DFT results

C (Fd-3m), Mg on C's site, in its lowest form at each charge by r2SCAN meta-GGA -> relaxation volume (charge 0) 10.8 Å³, slope of the formation energy with tensile biaxial strain in the (001) plane (charge 0, minimum over orientations) -578 meV/%, slope of the formation energy with tensile biaxial strain in the (001) plane (charge 0, maximum over orientations) -527 meV/%, slope of the formation energy with tensile strain under uniaxial stress along [110] (charge 0, minimum over orientations) -318 meV/%, slope of the formation energy with tensile strain under uniaxial stress along [110] (charge 0, maximum over orientations) -253 meV/%
gas-phase reaction RuO4 → RuO2 + O2 by CCSD(T)//PBE0-D3(BJ) (remark: not checked against measurements; the program warned about an electronic state) -> reaction enthalpy at 298 K 331.4 kJ/mol
reaction Rh(C2H4)2(Cp)* + H* → Rh(C2H4)2* + CpH* on Rh(111) precovered with 5.1 H per nm², 1.57 nm² of surface per periodic cell by optB88-vdW//rev-vdW-DF2 (remark: the same calculation in rev-vdW-DF2 missed its lab check on clean surfaces' barriers; the barrier may be too low, as DFT didn't follow the whole path; DFT didn't follow the whole path) -> activation barrier from the separately adsorbed reactants 0.98 eV
*NH₂N → *NHN + *H on the Hf/N-terminated HfN(100) facet by harmonic transition-state theory on rev-vdW-DF2 (remark: this method missed its lab check on barriers; the program warned about an electronic state) -> log10 of the forward rate constant in s⁻¹ (200 °C) 7.3, log10 of the forward rate constant in s⁻¹ (300 °C) 8.3, log10 of the forward rate constant in s⁻¹ (400 °C) 9.1, log10 of the backward rate constant in s⁻¹ (300 °C, per site at unit coverages) 1.8